DFT results

DFT-HSE06 gives Be on Ga's site next to interstitial F in wurtzite GaN (P63mc) (in its lowest form at each charge) (remark: a charge isn't stable at this strain; not checked against measurements) an ε(0/-1) − E_VBM at +2% biaxial (001) strain of 1.981 eV.